Calculated properties

Sc2Pt3Sn (space group P-3m1) was studied in DFT (PBEsol), where its DOS within ~0.4 eV of E_F equals 0.495 states/eV per atom. The (0001) surface of hexagonal WNi3 (space group P63/mmc, no. 194) (8.4 Å thick layer) was studied in TM (remark: doubtful: it includes the strain energy of another functional's geometry), where its specific surface energy equals 2.82 J/m². Within DFT (r2SCAN), the (0001) surface of Ba3Sr3Ca (space group P63/m) (13.7 Å film) is found to have a work function of 2.56 eV. The neutral Te vacancy (V_Te) in rhombohedral Mg2CdTeO6 (space group R3, no. 146) (periodic cell with 40 atoms) was studied in PBEsol+D3(BJ), where its theoretical width of the largest electronic gap close to E_F equals 1.490 eV and its theoretical ε(lowest unoccupied) − ε(highest occupied) equals 0.000 eV. Within DFT-LDA, the (010) surface of monoclinic Co2Ge3 (space group C2/c, no. 15) (9.9 Å thick layer) is found to have a DOS within ~0.2 eV of E_F of 0.475 states/eV per atom. A neutral O interstitial in O2I (space group P21/c) (24-atom cell, O-rich) was studied in SevenNet-l3i5+D3(BJ) (machine-learned potential), where its defect formation energy equals 0.47 eV. A Zn substitutional on Ni (Zn_Ni) in cubic CuNiP (space group F-43m, no. 216) (1 in every 8 substituted) was studied in DFT-LDA (remark: doubtful: it includes the strain energy of another functional's geometry), where its ΔE_sub equals 0.74 eV. Within optB88-vdW, Ti substituting for Y (site 2 of 2) in CaY2ZrO6 (space group R3) (1 in 8) (remark: doubtful: it includes the strain energy of another functional's geometry) is found to have a ΔE_sub of 2.77 eV.